Computed values

compound & theory & remark & result \\
\hline
lone Co adatom on two epitaxial Ir monolayers strained to the in-plane lattice of the underlying Ru(0001) & r2SCAN+rVV10 & the added element's arrangement is assumed & nearest-neighbor Ir distance at the saddle point of the minimum-barrier hop 2.37 angstrom; perpendicular height at the transition state for the most favourable hop, referenced to the clean surface's highest atom 1.90 angstrom; Bader partial charge at the lowest-barrier hop's transition state 0.52 e; absolute Hirshfeld spin moment of the adatom at the saddle point of the easiest hop 2.28 Bohr magnetons \\
lone W adatom on two epitaxial Ir monolayers strained to the in-plane lattice of the underlying Rh(111) & GGA-PBEsol & the added element's arrangement is assumed & adatom–Ir bond length (shortest) at the most stable site 2.34 angstrom; height above the topmost atom of the clean surface at the most stable adsorption site 1.80 angstrom; Bader charge at the lowest-energy site 0.80 e; adatom local spin magnetic moment, magnitude, by Hirshfeld analysis at the energetically most favorable site 0.00 Bohr magnetons; E$_{hcp}$ − E$_{fcc}$ -0.183 eV \\